First-principles data

wurtzite AlN [#186], Al_i center, total spin moment of 1 μB in the +2 charge state and 0 μB in the +1 charge state
functional: r2SCAN
remark: one charge is never the lowest (negative U); such energies were too low in their lab check
vertical transition energy for radiative electron capture, initial charge state +2: 0.66 eV
vertical photoionization energy for electron emission from charge state +1: 3.14 eV
vertical emission energy for radiative hole capture at charge state +1: 1.77 eV
Franck-Condon photoionization energy for hole release from charge +2: 4.24 eV